Computed values

| Compound | Case | Theory | Remark | TS energy shift, covered minus clean surface, gas-referenced [eV] |
|---|---|---|---|---|
| HCHO(ads) → HCO(ads) + H(ads) on Me-amd-precovered (2.5 nm⁻²) Ir(111) | 1.61 nm² cell, Me-amd: N,N'-dimethylacetamidinate | optB88-vdW//rev-vdW-DF2 | the same calculation in rev-vdW-DF2 missed its lab check on clean surfaces' barriers; the clean surface's value is doubtful; the clean surface's cell may differ in width | -0.12 |